formula & case & theory & remark & result \\
\hline
gaseous Ni(CO)3(SMe2) & name: tricarbonyl(dimethyl sulfide)nickel & B2GP-PLYP-D3(BJ)//ωB97X-D3(BJ) & not checked against measurements; the double hybrid and the other functionals disagree & first vertical ionization energy 9.52 eV; AIE 9.19 eV \\
gaseous HfH3 & name: hafnium trihydride & B2GP-PLYP-D3(BJ)//ωB97X-D3(BJ) & not checked against measurements & first vertical ionization energy 7.74 eV; AIE 7.31 eV; vertical EA 0.33 eV \\
gaseous B(SMe)3 & name: tris(methanethiolato)borane & PBE0-D3(BJ)//ωB97X-D3(BJ) & not checked against measurements & first vertical ionization energy 8.53 eV; AIE 8.42 eV \\
gaseous nBuSH & name: 1-butanethiol & PBE0-D3(BJ)//ωB97X-D3(BJ) & - & first vertical ionization energy 8.97 eV; AIE 8.73 eV \\